First-principles data

According to transition-state theory on HSE06-D3(BJ)//r2SCAN+rVV10, the reaction WCl4* + H2 → WHCl3* + HCl on amorphous SiO2 with 4.1 OH per nm², carrying the product of O-H* + WCl5 → O-WCl4* + HCl (1.45 nm² cell, gas at 10 Pa) (remark: not checked against measurements; one patch of a glass that a learned potential made; the precursor's own reaction is doubtful; the slab has a lower form) has an Arrhenius desorption energy E<sub>des</sub> of the gaseous product, T = 250 °C of 0.36 eV and a 250 °C desorption rate constant of the gaseous product, as log10(k/s⁻¹) of 11.8.
At the transition-state theory on ωB97M-V//r2SCAN+rVV10 level, the reaction O-H* + Hf(MeCp)2Me(OMe) → O-Hf(MeCp)2Me* + MeOH (Hf(MeCp)2Me(OMe) = methoxo(methyl)bis(methylcyclopentadienyl)hafnium) at a full inhibitor layer of ethanol (bound by EtOH + OH* → C2H5O* + H2O; 5.9 per nm²) on a-HfO<sub>2</sub> with a surface OH coverage of 6.7 per nm² (1.19 nm² cell, gas at 10 Pa) (remark: not checked against measurements; a surface atom is drawn up, over an unknown barrier; one patch of a glass that a learned potential made; the separated products may be too high; with estimated vibrations) shows an Arrhenius desorption energy E<sub>des</sub> of the gaseous product, T = 250 °C of 0.40 eV and a 250 °C desorption rate constant of the gaseous product, as log10(k/s⁻¹) of 11.9.